Simulation summary

Calculations on the initial uptake of HfCl4 after the inhibitor trimethoxy(propyl)silane (100 Pa; a layer with a one-molecule gap in each cell wherever it stays) on bare W(110) versus amorphous SiO2 with 4.1 OH per nm² (precursor at 10 Pa) with transition-state theory on optB88-vdW//r2SCAN+rVV10 (no better than guessing on published processes) (remark: r2SCAN+rVV10 missed its lab check on sticking probabilities; first steps on ideal surfaces, not a film's selectivity; one patch of a glass that a learned potential made; the slab has a lower form; this approach missed its lab check on selectivity) yield a base-10 logarithm of the uptake rate on W(110) relative to SiO2 at 150 °C of 0.0.